Formula & Symmetry & Functional & Result \\
\hline
Hf2Ti4In2C & Immm & r²SCAN & states at Fermi level with spin-orbit coupling 0.61 per eV per atom \\
Cs2TlPuBr6 & Pmmn & r2SCAN+U & energy above hull 29 meV/atom; density 4.44 g/cm³ \\
Pd4Au3 & No. 12 & r²SCAN & interband ε2 (3 eV) 11; interband ε2 (5 eV) 5.3 \\
CsZn4(BO3)3 & No. 13 & r²SCAN & electrons per atom (filled shells, Cs 5p) 6.0; band centre from the valence band top (filled shells, Cs 5p) -6.46 eV; electrons per atom (filled shells, Zn 3d) 9.9; band centre from the valence band top (filled shells, Zn 3d) -4.44 eV; electrons per atom (filled shells, B 2p) 1.0; band centre from the valence band top (filled shells, B 2p) -4.79 eV \\